DFT results

| Compound | Symmetry | Case | Theory | Remark | Result |
|---|---|---|---|---|---|
| SiSn | R-3m | (11-20) surface, 4.2 Å film, hydrogen-capped | PBE | - | valence band maximum below the vacuum level 5.1 eV |
| Ta2NbWCo12 | I4/mmm | - | PBEsol | - | atomic volume 11 Å³/atom |
| 4H-gallium(II) selenide | - | neutral V_Ga center (site 3 of 4), 48-site supercell | PBE+D3(BJ) | - | mean radial displacement of the defect's first coordination shell (positive outward) -0.626 Å; largest host-atom relaxation distance 1.198 Å |
| Fe₂CoPd | P4/mmm | - | PBE | - | bulk modulus B 174 GPa |
| (112̄0) CuPt-type In₀.₅Ga₀.₅P surface | - | slab thickness = 4.0 Å | PBEsol | - | valence band maximum below the vacuum level 5.5 eV |
| ordered Mo₀.₂₅W₀.₇₅S₂ | - | two-dimensional (2D) nanosheet | PET-OMAD-S+D3(BJ) (machine-learned potential) | doubtful: the cell and its end members may not have kept one structure | mixing energy relative to isostructural MoS₂ and WS₂ sheets -2.556 meV per atom |
| Ge₄NF₄Cl | Cm | two-dimensional (2D) nanosheet, 2 ML | LDA | doubtful | valence band maximum below the vacuum level 4.2 eV |
| InAlSeTe | P3m1 | sheet, 3 layers | r²SCAN | doubtful | valence band maximum below the vacuum level 5.7 eV |
| ordered Sn₀.₂₅Ge₀.₇₅ | R3m | - | r2SCAN+rVV10 | doubtful: it includes the strain energy of another functional's geometry | formation energy from the elements 0.1 eV atom⁻¹ |
| ordered Sc₀.₅Al₀.₅N | - | thin film exposing the (110) face, ~8 Å slab cut parallel to {100} of the cubic parent structure, with Y occupying the outermost Sc sites | HSEsol | - | CBM depth below vacuum 1.5 eV |
| SnBiSbTe₄ | R3m | - | PW91 | doubtful: the gap is so narrow that the bands may be inverted | direction-averaged hole mass mh (harmonic mean) 0.064 m0 |
| delta-WN | P-6m2 | (11-20) surface, 4.3 Å film | PBE | - | mean NN distance 2.113 Å; vertical distance between the film's topmost and bottommost nuclei 2.707 Å; shortest interatomic distance d_min 2.087 Å |
| Ta₃Nb₄VC₅N₃ | Cm | - | r²SCAN | - | density 10.08 g/cm³; mean NN distance 2.189 Å; lattice parameter a 16.52 Å; b-axis length 2.993 Å; length of lattice vector c 7.688 Å; ∠(a, c) of the conventional cell 112.3 degrees |
| (100) Ti₂BC surface | P2₁/m | slab thickness = 8.7 Å | r²SCAN | - | electronic density of states near the Fermi level (within about 0.2 eV) 0.332 states/eV per atom |
| ordered InAs₀.₇₅Sb₀.₂₅ | R3m | Cd_In center (site 1 of 4), 25% Cd substitution | LDA | doubtful | total spin magnetic moment of the cell 0.150 μB; maximum site-projected spin moment 0.124 μB |
| TiSn₂SiO₈ | P3m1 | - | PBE+U | - | atomic volume 26 Å³/atom |
| ordered Mg₀.₅Zn₀.₅S₀.₅Se₀.₅ | Cm | - | PBE0@PBE | - | calculated bandgap 3.3 eV |
| ordered Hf₀.₅Zr₀.₅O₂ | P4̄m2 | neutral V_Zr center, 24-atom simulation cell, with respect to the elemental phases | PET-OMat-S (machine-learned potential) | - | ΔEf 16.1 eV |
| MoGeSi | I4mm | - | r²SCAN | - | calculated bandgap 0.0 eV |
| ordered WS₀.₂₅Se₁.₇₅ | P3m1 | In_W center (site 1 of 4), 1/12 substitution | PBE+D3(BJ) | - | energy of substitution 4.1 eV |
| Pt2GeSi | Pmma | - | r²SCAN | - | lattice parameter a 4.945 Å; b-axis length 4.949 Å; length of lattice vector c 4.997 Å |
| GaAl₂N₃ | Cmc2₁ | - | PBEsol | - | atomic volume 11 Å³/atom |
| LiMg₂ | P6₃/mmc | - | MEAM (force field) | - | atomic volume 22 Å³/atom |
| LiSi₂N₃ | Cmc2₁ | - | rSCAN | doubtful: it includes the strain energy of another functional's geometry | formation energy from the elements -1.3 eV atom⁻¹ |